Computed values

Within DFT (r2SCAN), B19 TiPt (uniaxial strain ∥ [001]: +4.5%) is found to have a maximum first-shell Ti–neighbour separation r$_{max}$ of 3.030 angstrom and a strain averaged over the two transverse directions of -1.110 %.